Task: estimate the r²SCAN+D3(BJ)-ATM result for YAgSSe [Cmm2] (+2.25% uniaxial strain along [010], other dimensions held).
Answer: min. optical phonon freq. at Γ (imag. as negative) 32.04 1/cm

Task: estimate the MACE-MPA-0 (machine-learned potential) result for YCu2Al3 [P6/mmm] (+4.5% shear strain between [0001] and [11-20]).
Answer: min. optical phonon freq. at Γ (imag. as negative) 115.4 1/cm

Task: estimate the r2SCAN result for trigonal InRaO$_6$I [P312].
Answer: min. optical phonon freq. at Γ (imag. as negative) 77.96 1/cm, average ε$_∞$ 3.194 and polarization-averaged long-wavelength refractive index 1.787

Q: What does r²SCAN+rVV10 give for orthorhombic Mo$_2$TiWTe$_8$ [Pmm2] (external pressure of 0.5 GPa)?
A: The min. optical phonon freq. at Γ (imag. as negative) is 24.92 1/cm.

Q: What does PBEsol give for hexagonal InZr$_4$C$_2$Se [P$\bar{6}$m2]?
A: The min. optical phonon freq. at Γ (imag. as negative) is 73.71 1/cm, the ρ$_{ph}$(300 K) in the ab plane is 14.09 μΩ cm, the c-axis resistivity due to electron-phonon scattering at 300 K is 36.54 μΩ cm, the dimensionless electron–phonon coupling λ$_{el}$-ph is 0.148 and the electron mean free path (EMFP) at 300 K is 16.77 nm.

Q: What does PBEsol give for cubic NbHfF$_6$ [Fm$\bar{3}$m] (remark: doubtful: the cells may be in different spin or electronic states, so their differences needn't come from the stated change)?
A: The min. optical phonon freq. at Γ (imag. as negative) is 78.77 1/cm.

Q: What does PBEsol give for orthorhombic Ga$_2$In$_2$PAs$_3$ [Pmm2]?
A: The min. optical phonon freq. at Γ (imag. as negative) is 50.06 1/cm.

Task: estimate the PBEsol result for cubic AlCu$_2$Ni [F$\bar{4}$3m].
Answer: min. optical phonon freq. at Γ (imag. as negative) 174.5 1/cm

Task: estimate the PBEsol result for tetragonal Ru$_2$CaP$_2$ [I4/mmm] (lattice fixed to that of YbRu$_2$P$_2$).
Answer: min. optical phonon freq. at Γ (imag. as negative) 171.0 1/cm

Task: estimate the vdW-DF2 result for CdI2-type TiTe$_2$ (lattice fixed to that of TaTe$_2$).
Answer: min. optical phonon freq. at Γ (imag. as negative) 87.80 1/cm

Q: What does HSE06 give for cubic Fe$_5$Hf [F$\bar{4}$3m] (external pressure of 2.5 GPa)?
A: The min. optical phonon freq. at Γ (imag. as negative) is 160.2 1/cm.

Q: What does r2SCAN give for tetragonal Zn$_2$AgBO$_4$ [I$\bar{4}$2m]?
A: The min. optical phonon freq. at Γ (imag. as negative) is 83.36 1/cm.

Q: What does r2SCAN give for zinc-blende SiC (+1% (111) biaxial strain)?
A: The min. optical phonon freq. at Γ (imag. as negative) is 777.0 1/cm.

Task: estimate the PET-OMat-S+D3(BJ) (machine-learned potential) result for trigonal LaLi$_2$AgP$_2$ [P$\bar{3}$m1].
Answer: min. optical phonon freq. at Γ (imag. as negative) 62.15 1/cm

Task: estimate the r2SCAN result for tetragonal In$_3$AuSb$_2$Te$_2$ [P$\bar{4}$m2].
Answer: min. optical phonon freq. at Γ (imag. as negative) 17.93 1/cm

Q: What does r2SCAN give for PdPtAuCu2 [Cm]?
A: The min. optical phonon freq. at Γ (imag. as negative) is 94.09 1/cm.

Task: estimate the SevenNet-l3i5 (machine-learned potential) result for hexagonal In$_2$NiZr$_6$ [P$\bar{6}$2m].
Answer: min. optical phonon freq. at Γ (imag. as negative) 58.09 1/cm

Q: What does HSE06 give for cubic AlCo$_2$Sc [Fm$\bar{3}$m] (remark: doubtful: the run may have ended in a false, metastable or unconverged electronic or spin state)?
A: The min. optical phonon freq. at Γ (imag. as negative) is 252.1 1/cm.

Q: What does PBEsol give for MgLa2VO6 [R-3]?
A: The min. optical phonon freq. at Γ (imag. as negative) is 14.29 1/cm.

Q: What does r2SCAN give for orthorhombic ZrHfO$_4$ [Cmmm] (external pressure of 9 GPa)?
A: The min. optical phonon freq. at Γ (imag. as negative) is 71.12 1/cm, the direction-averaged lattice contribution to the thermal conductivity at 300 K is 21.43 W m-1 K-1 and the mean phonon thermal conductivity κ$_{ph}$ at 300 K, excluding phonon-isotope scattering is 21.64 W m-1 K-1.

Task: estimate the PBEsol result for Hg4SSeTe2 [P3m1] (on the lattice of Cd4SSeTe2).
Answer: min. optical phonon freq. at Γ (imag. as negative) 14.26 1/cm

Q: What does vdW-DF-cx give for cubic ZnAuLaCa [F$\bar{4}$3m]?
A: The min. optical phonon freq. at Γ (imag. as negative) is 66.80 1/cm.

Task: estimate the PBEsol result for tetragonal AlInZnS$_4$ [I$\bar{4}$] (-3% (100) biaxial strain).
Answer: min. optical phonon freq. at Γ (imag. as negative) 89.46 1/cm, average ε$_∞$ 5.991 and polarization-averaged long-wavelength refractive index 2.448

Task: estimate the r2SCAN result for CdZn3Se4 [Pm] (on the lattice of MgZn3Se4).
Answer: min. optical phonon freq. at Γ (imag. as negative) 37.37 1/cm, average ε$_∞$ 6.332 and polarization-averaged long-wavelength refractive index 2.516